BeZnS2 in P-4m2, #115 | GGA-PBEsol | harmonic average of the effective mass of holes over crystal directions: 0.429 m₀ | G_Hill: 46.61 GPa | E_VRH: 118.9 GPa | C11: 157.6 GPa | C12: 36.32 GPa
half-Heusler TiNiSn in F-43m, at 2.5 GPa | GGA-PBE | harmonic average of the effective mass of holes over crystal directions: 0.933 m₀
TiSiO4 in I-4, #82, cell parameters taken from GeSiO4 | GGA-PBE (remark: doubtful) | harmonic average of the effective mass of holes over crystal directions: 4.606 m₀
HfPdSi in F-43m, #216 | WC | harmonic average of the effective mass of holes over crystal directions: 0.536 m₀